crystal & space group & system & method & remark & result & measured \\
\hline
Fr2AgGaF6 & Fm-3m, no. 225 & - & r²SCAN+D3(BJ)-ATM & - & mean electronic relative permittivity 2.656; long-wavelength refractive index (mean over directions) 1.630; birefringence (extraordinary less ordinary index) 0.000 & - \\
CuAlGaS3Br & Cm & +1.5% shear strain between [001] and [010] & PBEsol & doubtful & mean electronic relative permittivity 6.215; long-wavelength refractive index (mean over directions) 2.493 & - \\
Na$_2$SiSeO$_6$ & R3, rhombohedral & - & LDA & - & mean electronic relative permittivity 3.267; long-wavelength refractive index (mean over directions) 1.807; birefringence (extraordinary less ordinary index) -0.233 & - \\
Ba$_2$Sr$_2$SSe$_3$ & Pmmm, orthorhombic & - & r²SCAN+D3(BJ)-ATM & - & mean electronic relative permittivity 4.666; long-wavelength refractive index (mean over directions) 2.160 & - \\
Mg$_4$BiAsN$_6$ & Cm, monoclinic & - & PBEsol & doubtful & mean electronic relative permittivity 6.106; long-wavelength refractive index (mean over directions) 2.471 & - \\
27R-silicon carbide & - & - & r²SCAN+D3(BJ) & - & mean electronic relative permittivity 6.616; long-wavelength refractive index (mean over directions) 2.572; birefringence (extraordinary less ordinary index) 0.046 & SiC (phase not stated): electronic permittivity 6.7 (approximate), refractive index 2.68 (average), size of the birefringence 0.043 (visible) \\
Cd3ZnSe4 & R3m & - & r2SCAN & doubtful & mean electronic relative permittivity 6.577; long-wavelength refractive index (mean over directions) 2.564 & - \\
MgAl$_2$Se$_2$S$_2$ & P2, monoclinic & - & r2SCAN & - & mean electronic relative permittivity 4.569; long-wavelength refractive index (mean over directions) 2.138 & - \\